{"compound": "bare Si0.5Ge0.5(100), with buckled dimers (p(2×2))", "system": "etch step (*Ge)2(*SiBr)GeBr → (*Ge)2GeBr2 + *Si (Br moving from its neighbour; once the site has reacted with 1 Br2), lateral cell area of 1.22 nm²", "method": "RPBE//r2SCAN+rVV10", "remark": "r2SCAN+rVV10 missed its lab check on barriers; a higher saddle may lie on the way; one random arrangement of the alloy; other bonds change too; the product isn't quite the equation's; the saddle covers only a later part of the step; the saddle covers only part of the step", "reverse activation energy [eV]": 0.19}
{"compound": "β-Si3N4(0001) with 6.0 OH and 6.0 NH per nm²", "system": "tetraisopropoxohafnium adsorbed, 1.50 nm² cell", "method": "transition-state theory on r2SCAN+rVV10", "remark": "not checked against measurements; the slab has a lower form", "Arrhenius activation energy of molecular desorption at 250 °C [eV]": 1.63, "log10 of the prefactor of molecular desorption in s⁻¹ at 250 °C": 21.6, "log10(k_des/s⁻¹) for molecular desorption at 150 °C": 2.2, "log10(k_des/s⁻¹) for molecular desorption at 250 °C": 5.9, "log10(k_des/s⁻¹) for molecular desorption at 350 °C": 8.4, "log10(k_des/s⁻¹) for molecular desorption at 450 °C": 10.2}
{"compound": "thermal ALD of RuAl on Al-terminated RuAl(100) from Ru(acac)3, then Al(N(CH3)2)3, then H2", "system": "doses: 10 Pa for 2 s then 100 Pa for 10 s then 100 Pa for 10 s, with 5 s purges, acac: acetylacetonate", "method": "a mean-field microkinetic model on rev-vdW-DF2 (worse than guessing on published processes)", "remark": "this model missed its lab check; the model has no sink for the precursor's carbon, so any that stays limits growth; saturation is unsure, as dense layers rebuild the surface; no growth of RuAl, with solid Al2O3 favoured; that may be false, as this functional puts deposition too far uphill; the co-reactant alone keeps depositing its own metal; not yet steady", "net growth per cycle of aluminum at a deposition temperature of 300 °C [atoms/nm²]": 0.093, "net growth per cycle of ruthenium at a deposition temperature of 300 °C [atoms/nm²]": 0.046}
{"compound": "gaseous MnF3", "system": "name: manganese trifluoride", "method": "ωB97M-V//ωB97X-D3(BJ)", "remark": "not checked against measurements", "IE_ad [eV]": 11.92, "electron affinity at the fixed neutral geometry [eV]": 2.34, "EA_ad [eV]": 3.49, "vertical detachment energy of the anion [eV]": 4.76}